DFT results

α-cristobalite SiO2(101) with 4.9 single silanols per nm², reaction O-AlMe(OiPr)* + OH → O-Al(OH)(OiPr)* + Me (ligand's substitution by a radical; following O-H* + AlMe2(OiPr) → O-AlMe(OiPr)* + CH4; the grafted Al is bonded to one O and one OH of the surface), 1.63 nm² cell by r2SCAN+rVV10 (remark: an electron probably moves on adsorption; the surface has already gained unpaired spins) → ZPE(adsorbed state before reaction) − ZPE(separated reactants) 0.08 eV